When H2_ad → 2 H_ad on Mo(321) with a preadsorbed F layer of 10.8 atoms nm⁻² (1.11 nm² cell) is calculated with rev-vdW-DF2, the breaking H–H bond length in the transition state is 0.99 Å, the magnitude of the imaginary vibrational wavenumber at the saddle point, slab kept rigid is 425 1/cm, the net Bader charge of the adsorbate at the transition state is -0.24 e and the ΔE_ZPE‡ for the forward reaction is -0.01 eV.